{"compound": "bixbyite In2O3", "space_group": "Ia-3", "system": "Zn on In's site next to interstitial F, charge -1, spin 1/2, on the In site with 6 O at a mean 2.18 Å, about C1 symmetry, nucleus: In with 6 O at 2.15 to 2.24 Å, 4.51 Å from the atom with the most spin", "method": "r2SCAN on HSE06 geometries", "remark": "the isotropic part lacks core polarization", "A_iso(¹¹⁵In) [MHz]": -32.9, "anisotropic ¹¹⁵In hyperfine interaction constant b (A∥ = a + 2b) [MHz]": 1.95}